First-principles data

Calculations on the point defect Zn_Cu in Rb2CuTaSe4 (space group P-1, No. 2) (substituted fraction x = 1/4) with DFT-r2SCAN yield a lattice constant a of 5.747 Å, a lattice constant b of 7.650 Å, a lattice constant c of 12.80 Å, a mean distance from the doped site to its 4 nearest neighbours of 2.500 Å and a change in volume per atom of 0.775 %.
Calculations on the point defect Ir_Ti in 1T-TiSe2 (substituted fraction x = 1/9) with r2SCAN+rVV10 yield a substitution energy of 3.12 eV.
With DFT-r2SCAN, we obtain for the MnPd2Sn(110) surface (space group Fm-3m, No. 225) (film 8.9 angstroms in thickness) a net magnetic moment of 1.15 μB/atom.
With r2SCAN+D3(BJ), we obtain for SnGeSSe3 (space group P21/m, No. 11) a mean electron effective mass of 0.37 m_e.